DFT results

When Hf2Zr2Si3Ge [Pm] is calculated with DFT-PBEsol, the mean distance from the Zr site to its 7 nearest neighbours is 2.771 Å.
When HfZrS4 [Pc] is calculated with DFT-PBE, the mean distance from the Zr site to its 7 nearest neighbours is 2.625 Å.